First-principles data

crystal & symmetry & system & method & remark & result \\
\hline
Rh & Fm-3m, #225 & cleavage along a (111) plane doped with Se at Rh sites, selenium sheet concentration 4.0/nm², equivalent to 1 in every 4 primitive planar cells, neutral supercell, to be split at an interlayer distance of 2.19 Å, Se in the still intact crystal & DFT-r2SCAN & r2SCAN probably overstates the clean faces' magnetism & Se Bader charge 0.01 e; shortest selenium-rhodium distance 2.472 Å; sheet-normal dilatation 0.10 Å \\
zinc-blende InP & F-43m & P on In's site next to Se on P's site, charge +1, atom: Se with 3 In at 2.61 to 2.62 Å and 1 P at 3.12 Å, part of the defect & DFT-r2SCAN & - & ground-state Bader charge of Se -0.74 e \\
zinc-blende ZnSe & F-43m & vacancy of Zn next to a vacancy of Zn, charge -2, atom: Se with 1 Se at 2.44 Å and 2 Zn at 2.49 Å, 1.9 Å from the defect & DFT-r2SCAN & - & ground-state Bader charge of Se -0.32 e; defect-induced change in the Bader charge on selenium 0.48 e \\